At the r2SCAN+rVV10 level, the reaction MoO2(acac)2 → C10H13MoO6* + H* (by C-H scission; MoO2(acac)2 = bis(acetylacetonato)dioxomolybdenum) at a full inhibitor layer of aniline (bound by aniline → C6H6N* + ½ H2; 2.6 per nm²), less one molecule per cell, on bare molybdenum(110) (in-plane cell area 1.54 nm²) shows a net Bader charge of the reacting Mo atom at the TS of 0.24 e, a net Bader charge of the reacting C atom at the TS of -0.20 e and a net Bader charge of the reacting H atom at the TS of -0.17 e.